First-principles data

Q: What does r2SCAN give for an O atom (bonded to 1 In, 1 Ga and 2 Zn; 3.21 Å from the defect) at interstitial H (charge +1; as a hydroxyl; nearest metals Ga at 2.4 Å, Zn at 2.5 Å, Zn at 2.7 Å, Zn at 2.8 Å and Ga at 3.0 Å) in InGaZnO4 in the amorphous phase (remark: not checked against measurements; a learned potential made the glass; without the cell's charged background, about 0.2 eV higher per unit of positive charge; with the core hole its sign may differ)?
A: The initial-state O 1s binding-energy shift (relative to its element's mean in the defect-free film) is 0.34 eV and the initial-state O 1s binding-energy shift (relative to the same atom without the defect) is 0.19 eV.